At the RPBE//r2SCAN+rVV10 level, the reaction W(CO)5* → W(CO)4* + CO* (further dissociation; following W(CO)6 → W(CO)5* + CO*; the grafted W is bonded to four W of the surface) on bare W(110) (1.13 nm² cell) (remark: not checked against measurements) shows an activation barrier, largest rise from a minimum to a saddle of 0.15 eV and an activation energy of the reverse reaction of 0.05 eV. At the DD-PBE0 on HSE06 geometries level, a carbon–magnesium defect pair (C_N–Mg_B) in c-boron nitride (charge +1, spin 1/2, about C1 symmetry, nucleus: Mg with 3 N at 1.86 to 1.93 Å and 1 C at 1.92 Å, part of the defect, 1.93 Å from the atom with the most spin) (remark: probably depends on the cell's size) shows a ²⁵Mg nuclear quadrupole coupling constant of 14.1 MHz and a spin-up minus spin-down electron count in the atom's Voronoi cell of 0.018 electrons. At the hybrid DFT (HSE06) level, an In vacancy near the interface of Al₂O₃ on In-terminated InP(001) (1.2 Å into the InP from interface 1, the upper cation-terminated (001) face of InP against Al2O3, at a site bonded to 2 O + 2 P) (remark: one site in one model; one charge is only metastable; this method missed its lab check) shows a -1/-3 CTL referenced to the VBM of amorphous Al₂O₃ of 3.40 eV, a depth of the (-1/-3) defect level below the conduction band edge of amorphous Al₂O₃ of 2.04 eV, a (-2/-3) charge transition level above the VBM of InP of 1.62 eV, a CTL (-2/-3) depth below the InP CBM of -0.30 eV, a -2/-3 CTL referenced to the VBM of amorphous Al₂O₃ of 3.35 eV and a depth of the (-2/-3) defect level below the conduction band edge of amorphous Al₂O₃ of 2.09 eV. According to r2SCAN-D4/SMD//B3LYP-D4 with no outer waters and a literature proton hydration energy, the aqueous equilibrium [Co(C3H4N2)(H2O)5]³⁺ ⇌ [Co(C3H4N2)(OH)(H2O)4]²⁺ + H⁺ (ligand, in any protonation state: imidazole) (remark: the same calculation in ωB97M-V/SMD missed its lab check; the method's mean absolute error on like measurements is 4.0 log units; a species may have a lower form) has a dissociation constant (pKa, 25 °C) of -5.1. At the DFT (r2SCAN) level, the recoil ejection of Cl from the surface of Si(110), with one H on each top Si atom, then modified (added HCl: 1.6 per nm²) (kick along the outward normal to the Cl atom, which has 1 Cl-Si bond to the surface and is outermost, 1.25 nm² cell at 0 K) (remark: this method missed its lab check on differences between elements' cohesive energies) shows an unrelaxed removal energy of neutral Cl (all atoms fixed) of 4.47 eV. At the rev-vdW-DF2 level, an antiparallel bilayer of GaSe-type InS on SnSe2 in AbC CbbC stacking (sites lettered from the bottom, anions in capitals, strained to a common lattice) (remark: not checked against measurements; sensitive to the choice of valence shells) shows an energy relative to AbC AccA stacking of 80.73 meV per unit cell and a van der Waals gap (distance between facing atomic planes) of 3.701 Å. At the r2SCAN+rVV10 level, antipolar o-HfO₂ (Pbca) with 6.25% Sc cation substitution compensated by 1.56% vacancies on the O sublattice (clamped to the polar phase's (001) plane at -1% biaxial strain, in its own lowest orientation, one quasi-random Hf30Sc2O63 cell) shows an average Bader charge of Sc of 2.11 e, an average Bader charge of Hf of 2.73 e and an average Bader charge of O of -1.36 e. According to r2SCAN+rVV10, the ligand transfer F* + SiCl4 → Cl* + SiFCl3, which hands Cl to a top Ga atom (originally bonded to 5 F; already with 1 Cl in place of as many F) on fivefold-coordinated site on GaF₃(011̄2) (2.01 nm² cell) (remark: other bonds change too; the ligand ends on another atom) has a zero-point contribution to the reaction energy with reactants and products both at infinite separation of 0.01 eV. At the DFT (PBEsol) level, random substitution of aluminum by molybdenum in aluminium (space group Fm3̄m) (12.0 per 100 lattice sites) shows a closest Mo···Mo contact of 2.58 Å, a d_min(Mo–Al) of 2.62 Å and a closest Al···Al contact of 2.63 Å. At the LAK on r2SCAN geometries level, ZnO (P63mc) with Mo on 1.39% of the Zn sites (5.9×10²⁰ cm⁻³) (periodic array of neutral dopants, at the undoped r2SCAN lattice, site symmetry 3m, no spin-orbit coupling) (remark: not checked against measurements) shows a Fermi level relative to the conduction band minimum of the undoped host at the same electron concentration with a jellium background of 1.185 eV. At the PBEsol on HSE06 geometries level, Cd on Ga's site in β-Ga2O3 (space group C2/m) (charge 0, spin 1/2, on the Ga site with 6 O at a mean 2.00 Å, about C1 symmetry, nucleus: O with 3 Ga at 1.85 to 2.05 Å and 1 Cd at 2.21 Å, 3.07 Å from the atom with the most spin) shows a ¹⁷O isotropic hyperfine coupling constant of -1.75 MHz, an axial component of the ¹⁷O hyperfine tensor, (A∥ − A_iso)/2 of -7.50 MHz, an e²qQ/h for ¹⁷O of -2.71 MHz and a spin-up minus spin-down electron count in the atom's Voronoi cell of 0.046 electrons. At the LDA on r2SCAN+rVV10 geometries level, a free-standing (0001) film of 7 cation layers cut from wurtzite (P63mc) AlN (2×2 cell, with 3 × (OH⁻ added on the positive face and H⁺ added on the negative face), doped with 1 La for Al per 33 Å² cell, dopants in the outermost cation layer at the polarization's positive face) (remark: not checked against measurements; includes a lasting rearrangement of the host; sensitive to the arrangement of H) shows a doping-induced shift of the vacuum level at the positive polar face relative to that at the negative polar face of -0.68 eV. At the hybrid DFT (HSE06) level, substitutional Cl at the O site in a-InGaZnO with In:Ga:Zn = 4:2:3 (at an O site originally bonded to In at 2.05 Å, In at 2.10 Å, In at 2.11 Å) (remark: a learned potential made the glass; not checked against measurements; one site in one model; includes a lasting rearrangement of the glass) shows a Fermi level, counted upwards from the conduction band minimum, at which the ion takes two electrons and parts into a neutral O vacancy and a distant ion (charge +1) of 0.62 eV. At the DFT (r2SCAN) level, an In atom (bonded to 4 O; to 5 O without the defect; 2.69 Å from the defect) at an O vacancy (charge +2; the missing O was bonded to 4 In; nearest metals In at 2.2 Å, In at 2.4 Å, In at 2.5 Å, In at 2.7 Å and In at 3.6 Å) in amorphous In-Ga-Zn oxide (In:Ga:Zn = 4:1:1) (remark: not checked against measurements; a learned potential made the glass; without the cell's charged background, about 0.2 eV higher per unit of positive charge; with the core hole its sign may differ) shows an initial-state In 1s core-level shift (CLS) from the mean In binding energy in the defect-free film of 0.51 eV and a ΔEB(In 1s, initial state) with respect to the same site in the defect-free cell of 0.46 eV. At the r2SCAN+rVV10 level, a shorted parallel-plate capacitor made of (0001)-oriented WZ ZnO and (111)-oriented, carbon-terminated TiC electrodes (8 cation planes thick, rock-salt TiC strained to fit the film, abrupt single-domain model, at the interface that the polarization points away from) (remark: not checked against measurements; the electrode is strained by up to 5.7%; an electrode reconstructed) shows a N_contacts/A for O(film)–Ti(electrode) of 11.1 per nm², a minimum O(film)–Ti(electrode) interatomic distance d_min of 1.97 Å, a mean interfacial bond length between film O and electrode Ti of 1.97 Å, a N_contacts/A for Zn(film)–Ti(electrode) of 33.3 per nm², a minimum Zn(film)–Ti(electrode) interatomic distance d_min of 3.25 Å and a mean interfacial bond length between film Zn and electrode Ti of 3.27 Å. At the PBEsol on HSE06 geometries level, W on Hf's site in HfZrO4 (space group Pc) (polar orthorhombic phase, Hf and Zr in alternate (001) planes, charge -2, spin 1, about C1 symmetry, nucleus: O with 1 Hf at 2.03 Å, 2 Zr at 2.08 to 2.81 Å and 1 W at 2.10 Å, 2.1 Å from the atom with the most spin) (remark: this charge is never the stable one) shows a ¹⁷O isotropic hyperfine coupling constant of 2.06 MHz, an axial component of the ¹⁷O hyperfine tensor, (A∥ − A_iso)/2 of 2.23 MHz, an e²qQ/h for ¹⁷O of -2.43 MHz and a spin-up minus spin-down electron count in the atom's Voronoi cell of 0.079 electrons. At the r2SCAN+rVV10//rev-vdW-DF2 level, the reaction RhCl2* → RhCl* + Cl* on Al/Rh-terminated RhAl(110) precovered with 7.9 CH per nm² (1.01 nm² cell) (remark: the same calculation in rev-vdW-DF2 missed its lab check on clean surfaces' barriers; the barrier may be too high, as the path starts above the reactants' lowest state; the saddle has no imaginary mode on a rigid slab; the surface itself rearranges; the layer rearranges into a higher form than its reference, and a lower one may exist; the search may have missed a lower arrangement of the layer; the barrier may be too low, as DFT didn't follow the whole path) shows a TS energy shift, covered minus clean surface, gas-referenced of 0.06 eV. According to rev-vdW-DF2, Ni(iPr-amd)2 adsorbed on Al/Ni-terminated NiAl(110) precovered with 3.0 C2H5 per nm² (1.64 nm² cell, iPr-amd: N,N'-diisopropylacetamidinate) has an adsorbate net charge from Bader charge analysis of -0.86 e, a Δφ on adsorption of -0.82 eV and a harmonic ν_max of the adsorbate of 3069 1/cm. At the RPBE ΔSCF on r2SCAN+rVV10 geometries level, a surface Ti atom (bonded to 5 N, and to O of the adsorbate; 0.1 Å below the adsorbate-free surface's top heavy atom; one of 3 alike) beside intact adsorbed Si(OEt)4 on clean (100)-oriented TiN surface (coverage 0.86 per nm²) (remark: its lab check passed, but had no case like this; its calibration, in a metal, may not carry over) shows an EB(Ti 2p3/2) (EF = 0, calibrated to one experimental line) of 454.87 eV. According to TASK on r2SCAN geometries, GaN (P63mc) at a doping level of 1.2×10²¹ cm⁻³ (2.78% substitution of Ga by Zr) (periodic array of neutral dopants, at the undoped r2SCAN lattice, no spin-orbit coupling) (remark: the same calculation in HSE06 missed its lab check) has a calculated band gap change of the undoped host at the same electron concentration in a jellium background of -0.045 eV, an absorption-edge blueshift for the pristine host with as many added electrons and a uniform compensating background of 1.480 eV, an optical effective mass of the undoped host with the same number of electrons added in a jellium background of 0.444 m₀ and an unscreened plasma frequency of the undoped host with the same number of electrons in a jellium background of 1.95 eV. According to hybrid DFT (HSE06), Mn on Hf's site in HfSiO4 (space group I41/amd) (charge +1, spin 2, about Cs symmetry) (remark: the ground state is unsure) has a total spin population on the Hf atoms of -0.01 electrons, a total spin population on the Mn atoms of 3.12 electrons, a total spin population on the O atoms of 0.90 electrons and a total spin population on the Si atoms of 0.00 electrons. At the r2SCAN+rVV10 level, the reaction Si-O + HBr → Si-Br + H-O of one molecule with one Si-O bond in BPSG dielectric containing three boron and two phosphorus atoms per 14 silicon atoms (represented by Si₂₈B₆P₄O₇₅) (at one 1.62 Å bond picked as typical, with the attacked Si bonded to 4 O, and the leaving O to 2 Si at an angle of 142° to the bond) (remark: barely checked against measurements; the glass is a bond-switching model; probably about 0.2 eV too low, to judge by coupled cluster on molecules; the attacked bond doesn't fully break) shows a saddle-point energy (isolated molecule + pristine glass taken as zero) of 1.62 eV and an ETS − E(lowest state of the molecule beside the bond) of 2.16 eV. At the DFT (r2SCAN) level, iron substituting for aluminum in luzonite-type Ga₃AlAs₄ (an ordered alloy) shows a number of unpaired electrons per defect of charge 0 of 5, a number of unpaired electrons per defect of charge -1 of 4, a μ_Fe in the PAW sphere at defect charge state q = 0 of 3.60 μB and a μ_Fe in the PAW sphere at defect charge state q = -1 of 3.28 μB. At the r2SCAN+rVV10 level, a Co atom (bonded to 7 C, and to Si of the surface) of intact adsorbed CoCp(CO)2 on pristine (0001) facet of β-phase Si₃N₄ (coverage 0.67 per nm²) (remark: the surface is metastable, as it has a lower form) shows a minimum Co–C bond length of 1.83 Å, a longest Co–C bond length of 2.10 Å, a Co–Si bond length to the surface of 2.19 Å and a z coordinate relative to the highest non-hydrogen atom of the slab without adsorbate of 1.6 Å. According to r2SCAN with HSE06 band edges, Sn on In's site in InAl3As4 (space group P-43m) (an ordered alloy) (remark: this method missed its lab check) has a (0/+1) thermodynamic transition level above the valence band edge of 1.97 eV and a (0/+1) thermodynamic transition level below the conduction band edge of 0.18 eV. According to r2SCAN with semicore states, an O atom (bonded to 3 Ga at 1.85 to 1.87 Å) in amorphous oxide of Ga and Zn in the atomic ratio 5:1 (defect-free, quenched sample 6) (remark: such values missed their lab check; a learned potential made the glass) has a ¹⁷O quadrupole coupling C_Q (eQV_zz/h) of 4.66 MHz. At the LAK on r2SCAN geometries level, an O atom (bonded to 3 Ga and 1 Zn; 2.60 Å from the defect) at an O vacancy holding two H (charge +2; as one H on metal and a hydroxyl; the missing O was bonded to 1 In, 1 Ga and 1 Zn; nearest metals Ga at 2.0 Å, In at 2.2 Å, Zn at 2.2 Å, Ga at 3.2 Å and Ga at 3.8 Å) in In-Ga-Zn oxide (amorphous, 1:4:1 metal atomic ratio) (remark: such values missed their lab check; a learned potential made the glass) shows a ¹⁷O quadrupole coupling C_Q (eQV_zz/h) of -2.21 MHz. According to r2SCAN ΔSCF on r2SCAN+rVV10 geometries, a surface Zr atom (bonded to 6 O, and to S of the adsorbate; 1.6 Å below the adsorbate-free surface's top heavy atom) beside intact adsorbed MeSH on hydroxylated m-ZrO₂(1̄11) slab with 4.5 bridge-bonded OH per nm² of surface (coverage 0.75 per nm²) (remark: its lab check passed, but had no case like this; at best metastable, as a reacted form is lower; less sure for a transition metal in a compound) has a Zr 3d5/2 binding energy shift relative to the substrate peak of -0.28 eV, a Zr 3d5/2 CLS in the initial-state approximation, relative to the substrate peak of -0.34 eV and a final-state contribution to the Zr 3d5/2 core-level shift relative to the substrate peak of 0.06 eV. At the rev-vdW-DF2//r2SCAN+rVV10 level, the reaction Ti* + F* + HCOOH(g) → Ti(HCOO)* + HF(g) at a top Ti atom (originally bonded to 4 O and 2 F) on fluorinated anatase TiO2(101), with 10.3 F per nm² (1.16 nm² cell) (remark: not checked against measurements) shows an energy change on ligand uptake of 0.47 eV. At the LC-ωPBE-D3(BJ)/SMD//B3LYP-D4 level, the cleavage of the Al–O bond by aqueous F⁻ in the AlCl₂(H₂O)-OAl(OH)₂(H₂O) cluster model of Al₂O₃ (3 further explicit waters, etchant at 1 mol/L, a path on which the metal first binds the new group) (remark: this method missed its lab check; includes the metal's uptake of water; the metal may hold too few waters; forms with a further bridge, which can be much lower, were left out) shows a free energy of the pre-reaction complex with respect to the isolated reactants at 25 °C of -20.2 kJ mol⁻¹, a Gibbs free energy of the first transition state (Al-F bond formation and H transfer) relative to the separated reactants at 25 °C of 15.5 kJ mol⁻¹, a Gibbs energy with respect to the infinitely separated reactants of the intermediate with the bond intact and a new group other than water coordinated to the metal at 25 °C of -52.9 kJ mol⁻¹, a ΔG(isolated reactants → transition state 2) for cleavage of the Al–O bond at 25 °C of -7.5 kJ mol⁻¹ and a Gibbs free energy of the product complex relative to the separated reactants at 25 °C of -35.0 kJ mol⁻¹. At the DFT (r2SCAN) level, a Zn atom (bonded to 3 O; 3.61 Å from the defect) at an O vacancy with one H 4.3 Å away (charge +1; as H on metal; the missing O was bonded to 2 In and 1 Ga; the metals nearest to the vacant site are Ga at 1.9 Å, In at 2.4 Å, In at 2.9 Å, Zn at 3.3 Å and Zn at 4.0 Å) in amorphous InGaZnO4 of low density (4.75 g/cm³) (remark: not checked against measurements; a learned potential made the glass; without the cell's charged background, about 0.2 eV higher per unit of positive charge; with the core hole its sign may differ) shows an initial-state Zn 1s core-level shift (CLS) from the mean Zn binding energy in the defect-free film of 0.56 eV and a ΔEB(Zn 1s, initial state) with respect to the same site in the defect-free cell of -0.01 eV. According to PBEsol + non-self-consistent spin-orbit coupling on rescaled r2SCAN geometries, a freestanding (110) thin film (t = 2.34 nm) of purple gold (space group Fm3̄m) (11 atomic layers) has a DOS at EF of 0.326 states/(eV atom).